Computed values

## Hf2Se, (0001)-oriented film, about 12 Å thick, with Ti for the outermost Hf
DFT-LDA results
computed band gap: 0.00 eV